With hybrid DFT (HSE06), we obtain for Ir3Nb (space group #166) a C33 of 742.7 GPa, a C44 of 223.1 GPa, a Poisson's ratio (Voigt–Reuss–Hill average) of 0.221, a longitudinal sound velocity vl (polycrystalline) of 5.994 km/s, a vt (polycrystal) of 3.586 km/s and a Debye temperature from elastic constants of 483.3 K.
With SOGGA, we obtain for neutral C in an interstitial position in CoInZnZr (space group #216) (supercell of 32 atoms) a N(E) within ~0.4 eV of EF of 0.477 states/eV per atom, a spin polarisation of the electronic states near the Fermi level of -4.19 %, a total magnetization of the cell of 0.358 μ_B and a largest local spin magnetic moment μ_spin of 0.449 μ_B.
Calculations on a neutral Sc-on-Mg antisite in Mg2Sc3Ni3 (space group P63/mcm) (32-atom cell, from the pure elements) with PET-OMat-S (machine-learned potential) yield an energy of formation of -0.2 eV.
Calculations on a (001)-oriented surface of Cl2K (space group #12) (8.8 Å thick) with hybrid DFT (HSE06) yield an electron affinity of 3.8 eV.
Calculations on Ga2SeTe (space group #187) with r2SCAN+D3(BJ) yield an a of 3.922 Å and a c lattice constant of 16.48 Å.
Calculations on an Ag dopant on an Al site in AlB2 (aluminium diboride) (space group #191) (1 out of 24) with r2SCAN+rVV10 (remark: doubtful) yield a substitution energy E_sub of 2.0 eV.
With DFT (r2SCAN), we obtain for Br4Cl2Cs2Po (space group #139) a hole effective mass (harmonic mean over directions) of 1.631 m0.
Calculations on Ga2In2SSe3 (space group #6) with PET-OMat-S+D3(BJ) (machine-learned potential) yield an average volume per atom of 26 Å³/atom.
With DFT (r2SCAN), we obtain for the (100) surface of Sr2MgIn2 (space group P4/mbm) (11.9 Å film) a surface energy σ of 0.6 J/m2.
Calculations on La3CuGeS7 (space group P63) with DFT (LDA) (remark: doubtful: it includes the strain energy of another functional's geometry) yield a formation energy from the elements of -1.7 eV/atom.
With r2SCAN+D3(BJ), we obtain for a two-dimensional crystal of InSb5Te9 (space group #8) (1-layer-thick film) (remark: doubtful) an electron affinity of 4.6 eV.
Calculations on a two-dimensional crystal of BrI3Mg2 (space group #6) (2-layer stack) with TASK yield an electron effective mass of 0.42 m0.